Simulation summary

At the DFT-r2SCAN level, Ge1 Ti2 Zr1 in Cmcm shows an absorptive part of the interband relative permittivity at 3 eV of 15 and an absorptive part of the interband relative permittivity at 5 eV of 9.1.

At the DFT-r2SCAN level, Au2 Pt1 in I4/mmm shows an absorptive part of the interband relative permittivity at 0.5 eV of 19, an absorptive part of the interband relative permittivity at 0.75 eV of 17, an absorptive part of the interband relative permittivity at 1 eV of 24, an absorptive part of the interband relative permittivity at 1.25 eV of 24, an absorptive part of the interband relative permittivity at 1.5 eV of 22 and an absorptive part of the interband relative permittivity at 2 eV of 17.

According to DFT-r2SCAN, Cu1 Ga1 Mg1 in Pnma has an absorptive part of the interband relative permittivity at 0.5 eV of 74, an absorptive part of the interband relative permittivity at 0.75 eV of 71, an absorptive part of the interband relative permittivity at 1 eV of 58, an absorptive part of the interband relative permittivity at 1.25 eV of 40, an absorptive part of the interband relative permittivity at 1.5 eV of 32 and an absorptive part of the interband relative permittivity at 2 eV of 24.

According to DFT-r2SCAN, ZrNb2Sb in Cmcm has an absorptive part of the interband relative permittivity at 3 eV of 16 and an absorptive part of the interband relative permittivity at 5 eV of 11.

At the DFT-r2SCAN level, Hf2 Ni1 Pt1 in Amm2 shows an absorptive part of the interband relative permittivity at 0.5 eV of 58, an absorptive part of the interband relative permittivity at 0.75 eV of 55, an absorptive part of the interband relative permittivity at 1 eV of 43, an absorptive part of the interband relative permittivity at 1.25 eV of 34, an absorptive part of the interband relative permittivity at 1.5 eV of 27 and an absorptive part of the interband relative permittivity at 2 eV of 16.

According to DFT-r2SCAN, Sr2PdPt in P21/m has an absorptive part of the interband relative permittivity at 0.5 eV of 33, an absorptive part of the interband relative permittivity at 0.75 eV of 27, an absorptive part of the interband relative permittivity at 1 eV of 23, an absorptive part of the interband relative permittivity at 1.25 eV of 22, an absorptive part of the interband relative permittivity at 1.5 eV of 16 and an absorptive part of the interband relative permittivity at 2 eV of 12.

At the DFT-r2SCAN level, Hf3 Rh2 Ta1 in P4/mmm shows an absorptive part of the interband relative permittivity at 0.5 eV of 63, an absorptive part of the interband relative permittivity at 0.75 eV of 53, an absorptive part of the interband relative permittivity at 1 eV of 49, an absorptive part of the interband relative permittivity at 1.25 eV of 39, an absorptive part of the interband relative permittivity at 1.5 eV of 31 and an absorptive part of the interband relative permittivity at 2 eV of 14.

According to DFT-r2SCAN, Au1 Ge1 Mg1 in F4̄3m has an absorptive part of the interband relative permittivity at 0.5 eV of 26, an absorptive part of the interband relative permittivity at 0.75 eV of 12, an absorptive part of the interband relative permittivity at 1 eV of 5.4, an absorptive part of the interband relative permittivity at 1.25 eV of 7.3, an absorptive part of the interband relative permittivity at 1.5 eV of 17 and an absorptive part of the interband relative permittivity at 2 eV of 4.6.

At the DFT-r2SCAN level, La1 Ni1 Ru1 in Imma shows an absorptive part of the interband relative permittivity at 0.5 eV of 79, an absorptive part of the interband relative permittivity at 0.75 eV of 56, an absorptive part of the interband relative permittivity at 1 eV of 48, an absorptive part of the interband relative permittivity at 1.25 eV of 40, an absorptive part of the interband relative permittivity at 1.5 eV of 35 and an absorptive part of the interband relative permittivity at 2 eV of 27.

According to DFT-r2SCAN, Cu2 Hf1 In1 in Fm3̄m has an absorptive part of the interband relative permittivity at 0.5 eV of 1.9, an absorptive part of the interband relative permittivity at 0.75 eV of 5.5, an absorptive part of the interband relative permittivity at 1 eV of 8.6, an absorptive part of the interband relative permittivity at 1.25 eV of 12, an absorptive part of the interband relative permittivity at 1.5 eV of 17 and an absorptive part of the interband relative permittivity at 2 eV of 18.

According to DFT-r2SCAN, δ-ZrH2 in Fm-3m has an absorptive part of the interband relative permittivity at 0.5 eV of 37, an absorptive part of the interband relative permittivity at 0.75 eV of 33, an absorptive part of the interband relative permittivity at 1 eV of 28, an absorptive part of the interband relative permittivity at 1.25 eV of 26, an absorptive part of the interband relative permittivity at 1.5 eV of 25 and an absorptive part of the interband relative permittivity at 2 eV of 18.

According to DFT-r2SCAN, SrPdAuSi2 in I-4m2 has an absorptive part of the interband relative permittivity at 3 eV of 9.8 and an absorptive part of the interband relative permittivity at 5 eV of 5.5.

At the DFT-r2SCAN level, Ag4 Ga1 in I4/m shows an absorptive part of the interband relative permittivity at 0.5 eV of 59, an absorptive part of the interband relative permittivity at 0.75 eV of 63, an absorptive part of the interband relative permittivity at 1 eV of 38, an absorptive part of the interband relative permittivity at 1.25 eV of 17, an absorptive part of the interband relative permittivity at 1.5 eV of 9.9 and an absorptive part of the interband relative permittivity at 2 eV of 8.2.

At the DFT-r2SCAN level, Sc2Fe3Ru in R-3m shows an absorptive part of the interband relative permittivity at 3 eV of 15 and an absorptive part of the interband relative permittivity at 5 eV of 8.2.

According to DFT-r2SCAN, C2 Sn1 Ta3 in P6₃/mmc has an absorptive part of the interband relative permittivity at 3 eV of 13 and an absorptive part of the interband relative permittivity at 5 eV of 12.

According to r2SCAN+rVV10, Fr2 Sc1 Te3 in Cmcm has an absorptive part of the interband relative permittivity at 3 eV of 3.7 and an absorptive part of the interband relative permittivity at 5 eV of 4.5.

At the DFT-r2SCAN level, Ge4 Ni4 Sc2 Y1 in Immm shows an absorptive part of the interband relative permittivity at 0.5 eV of 23, an absorptive part of the interband relative permittivity at 0.75 eV of 18, an absorptive part of the interband relative permittivity at 1 eV of 18, an absorptive part of the interband relative permittivity at 1.25 eV of 25, an absorptive part of the interband relative permittivity at 1.5 eV of 19 and an absorptive part of the interband relative permittivity at 2 eV of 20.

At the DFT-r2SCAN level, Al1 Ge4 Ni2 Y4 in C2/m shows an absorptive part of the interband relative permittivity at 3 eV of 14 and an absorptive part of the interband relative permittivity at 5 eV of 8.8.

At the DFT-r2SCAN level, Ru3 V5 in Cmmm shows an absorptive part of the interband relative permittivity at 3 eV of 32 and an absorptive part of the interband relative permittivity at 5 eV of 13.

According to DFT-r2SCAN, Ag6 Sn6 Y1 in Immm has an absorptive part of the interband relative permittivity at 3 eV of 13 and an absorptive part of the interband relative permittivity at 5 eV of 4.1.

At the DFT-r2SCAN level, Ti2NiIr in Fmmm shows an absorptive part of the interband relative permittivity at 0.5 eV of 52, an absorptive part of the interband relative permittivity at 0.75 eV of 33, an absorptive part of the interband relative permittivity at 1 eV of 33, an absorptive part of the interband relative permittivity at 1.25 eV of 28, an absorptive part of the interband relative permittivity at 1.5 eV of 23 and an absorptive part of the interband relative permittivity at 2 eV of 16.

At the DFT-r2SCAN level, As2 Ni1 V1 in Pnma shows an absorptive part of the interband relative permittivity at 0.5 eV of 50, an absorptive part of the interband relative permittivity at 0.75 eV of 41, an absorptive part of the interband relative permittivity at 1 eV of 33, an absorptive part of the interband relative permittivity at 1.25 eV of 26, an absorptive part of the interband relative permittivity at 1.5 eV of 22 and an absorptive part of the interband relative permittivity at 2 eV of 21.

At the DFT-r2SCAN level, B2 Co1 Ir2 Sc1 in Cmmm shows an absorptive part of the interband relative permittivity at 0.5 eV of 50, an absorptive part of the interband relative permittivity at 0.75 eV of 26, an absorptive part of the interband relative permittivity at 1 eV of 21, an absorptive part of the interband relative permittivity at 1.25 eV of 22, an absorptive part of the interband relative permittivity at 1.5 eV of 30 and an absorptive part of the interband relative permittivity at 2 eV of 20.

According to DFT-r2SCAN, Rh3IrCu in P-1 has an absorptive part of the interband relative permittivity at 0.5 eV of 218, an absorptive part of the interband relative permittivity at 0.75 eV of 159, an absorptive part of the interband relative permittivity at 1 eV of 123, an absorptive part of the interband relative permittivity at 1.25 eV of 91, an absorptive part of the interband relative permittivity at 1.5 eV of 62 and an absorptive part of the interband relative permittivity at 2 eV of 32.

At the DFT-r2SCAN level, Ca1 Ga4 Mg2 in C2/c shows an absorptive part of the interband relative permittivity at 0.5 eV of 61, an absorptive part of the interband relative permittivity at 0.75 eV of 48, an absorptive part of the interband relative permittivity at 1 eV of 39, an absorptive part of the interband relative permittivity at 1.25 eV of 30, an absorptive part of the interband relative permittivity at 1.5 eV of 28 and an absorptive part of the interband relative permittivity at 2 eV of 23.

At the r2SCAN+rVV10 level, Cs1 Sb1 Tl1 in P1̄ shows an absorptive part of the interband relative permittivity at 3 eV of 14 and an absorptive part of the interband relative permittivity at 5 eV of 4.6.

According to DFT-r2SCAN, In1 P1 Sc3 in Pm3̄m has an absorptive part of the interband relative permittivity at 3 eV of 15 and an absorptive part of the interband relative permittivity at 5 eV of 6.8.

At the DFT-r2SCAN level, Ag15 In4 Sn1 in P4/mmm shows an absorptive part of the interband relative permittivity at 3 eV of 6.3 and an absorptive part of the interband relative permittivity at 5 eV of 3.9.

At the DFT-r2SCAN level, Nb6PtAg in Pm-3 shows an absorptive part of the interband relative permittivity at 0.5 eV of 120, an absorptive part of the interband relative permittivity at 0.75 eV of 90, an absorptive part of the interband relative permittivity at 1 eV of 62, an absorptive part of the interband relative permittivity at 1.25 eV of 54, an absorptive part of the interband relative permittivity at 1.5 eV of 48 and an absorptive part of the interband relative permittivity at 2 eV of 31.

At the DFT-r2SCAN level, Ca3 In1 Zn8 in R3m shows an absorptive part of the interband relative permittivity at 0.5 eV of 145, an absorptive part of the interband relative permittivity at 0.75 eV of 91, an absorptive part of the interband relative permittivity at 1 eV of 59, an absorptive part of the interband relative permittivity at 1.25 eV of 40, an absorptive part of the interband relative permittivity at 1.5 eV of 36 and an absorptive part of the interband relative permittivity at 2 eV of 23.

According to DFT-r2SCAN, Au1 Ba2 Si1 in Cmcm has an absorptive part of the interband relative permittivity at 3 eV of 6.8 and an absorptive part of the interband relative permittivity at 5 eV of 6.0.

According to DFT-r2SCAN, Chevrel phase CdMo₆S₈ has an absorptive part of the interband relative permittivity at 3 eV of 14 and an absorptive part of the interband relative permittivity at 5 eV of 9.5.